First-principles data

## ZnGa2S4 in Aem2
PBEsol results
total-energy difference E − E(ordered I-4): 13.69 meV atom⁻¹

## BaSrHfSnO6 in P42/m
LAK results
remark: doubtful: it includes the strain energy of another functional's geometry
total-energy difference E − E(ordered I-4): -0.213 meV atom⁻¹

## In2GaAlN4 in Fmm2
B3LYP results
remark: doubtful: it includes the strain energy of another functional's geometry
total-energy difference E − E(ordered I-4): 34.62 meV atom⁻¹

## Ag2GaAlS4 in Fmm2
optB88-vdW results
remark: doubtful: it includes the strain energy of another functional's geometry
total-energy difference E − E(ordered I-4): 32.84 meV atom⁻¹

## CuAlSiSe4 in Ama2
PBEsol results
remark: doubtful: it includes the strain energy of another functional's geometry
total-energy difference E − E(ordered I-4): 136.6 meV atom⁻¹

## ZnGa2Se4 in Aem2
HSEsol results
remark: doubtful: it includes the strain energy of another functional's geometry
total-energy difference E − E(ordered I-4): 13.15 meV atom⁻¹

## Be2SnSiN4 in I-42m
r²SCAN results
remark: doubtful: it includes the strain energy of another functional's geometry
total-energy difference E − E(ordered I-4): -23.09 meV atom⁻¹